{"formula": "hydroxyl-covered monoclinic HfO2(-111) with OH densities of 2.3 nm⁻² (terminal) and 2.3 nm⁻² (bridging)", "case": "surface Hf atom (bonded to 6 O, and to N of the adsorbate; 1.8 Å below the adsorbate-free surface's top heavy atom; one of 2 alike) beside the adsorbed product of the step O-H* + HfCp(NMe2)3 → O-Hf(NMe2)3* + CpH, coverage = 0.76/nm2", "xc": "HSE06 ΔSCF on r2SCAN+rVV10 geometries", "remark": "its lab check passed, but had no case like this; the product may have lower forms; less sure for a transition metal in a compound", "ΔBE(Hf 4f7/2) vs. the substrate peak [eV]": 0.00}